Simulation summary

compound	space group	case	functional	remark	isotropic hyperfine parameter a(⁶⁹Ga) [MHz]	anisotropic part (A∥ − a_iso)/2 of the ⁶⁹Ga hyperfine interaction [MHz]
wurtzite GaN	P63mc	Cd on Ga's site next to Cd on Ga's site, charge -1, spin 1/2, about Cs symmetry, nucleus: Ga with 4 N at 1.92 to 1.96 Å, 4.59 Å from the atom with the most spin, mean of 2 alike	HSE	the isotropic part lacks core polarization	-18.3	0.84